Task: estimate the DFT (PBEsol) result for hexagonal Ta₂Fe₃Co (P6₃/mmc, no. 194).
Answer: cell volume per atom 12.4 Å^3/atom